Calculated properties

| Crystal | Symmetry | Functional | Remark | ΔH_mix relative to RuZn6 (Fm-3m) and RuCd6 (Fm-3m) [meV/atom] |
|---|---|---|---|---|
| RuZnCd5 | Immm | PBEsol | doubtful: the cell and its end members may not have kept one structure | 35.49 |